When orthorhombic Sn3Rh3Zr3LiNa2 [Imm2] is calculated with HSE06 hybrid DFT, the computed band gap is 1.61 eV.

When Mo3Se4Te2 [P-3m1] is calculated with DFT-LDA, the computed band gap is 0.00 eV.

When tetragonal AlIr2VY [I-4m2] is calculated with HSE06 hybrid DFT, the computed band gap is 0.00 eV.

We ran HSE12s on Ti4Al3 [I4/mmm] (on the lattice of V4Al3) and found that its computed band gap is 0.00 eV.